Simulation summary

## trigonal I6NbV (P-31m), neutral Nb antisite on the I site (Nb(I)), 24-atom cell
r2SCAN+rVV10 results
net magnetic moment of the simulation cell (spin only): 6 μ_B
highest spin magnetic moment among all atomic sites: 2.640 μ_B

## Co2Pd2PtMn4 (C2/m)
TM results
net magnetization: 1.91 μB per atom

## Hf2CrN3 (I4/mmm)
GGA-PBEsol results
lowest Γ-point phonon frequency excluding acoustic modes (imaginary reported as negative): 112.5 1/cm

## orthorhombic InMoO4 (Cmmm), (010) facet, 13.6 Å film
PBEsol+DMFT results
maximum dynamically screened moment of a d shell in the paramagnetic state: 0.928 μ_B
largest instantaneous d-shell magnetic moment: 1.671 μ_B

## KGaPo2 (I4/mcm), (101) surface, 11.0 Å film
WC results
conduction band minimum below the vacuum level: 3.33 eV

## monoclinic SScSe (C2/m), (001) facet, 15.1 Å film
r2SCAN+SOC results
E_vac − E_VBM: 5.26 eV

## trigonal Pt2SSe5Ti (P3m1), neutral Pt vacancy (V(Pt)) (next to 6 Se), 36-atom cell, from the pure elements
MACE-MPA-0 (machine-learned potential) results
remark: doubtful: it includes the strain energy of another functional's geometry
formation energy E_f: 2.85 eV

## TiNi4P2 (P42/mnm), (001) surface, 5.3 Å film
HSE06 hybrid DFT results
remark: doubtful: it includes the strain energy of another functional's geometry
specific surface energy: 2.06 J m-2

## trigonal As3Ga3InSb (P3m1)
r2SCAN meta-GGA results
lattice constant a: 4.161 Å
unit cell dimension c: 13.74 Å

## ScSbSe3, Cd substituting for Sb in a sheet, 1 in 4
GGA-PBEsol results
remark: doubtful
WF: 5.99 eV

## Ni2Au3CuSn6 (P-3m1), neutral Au-on-Sn antisite (site 3 of 3), 36-atom cell, from the pure elements
r2SCAN+rVV10+SOC results
remark: doubtful: it includes the strain energy of another functional's geometry
formation energy E_f: 0.92 eV

## hexagonal La4MnOSe6 (P63mc), S substituting for Se (S(Se)) (5-fold site), 1 in 12
GGA-PBEsol results
net magnetic moment of the simulation cell (spin only): 10 μ_B
highest spin magnetic moment among all atomic sites: 4.179 μ_B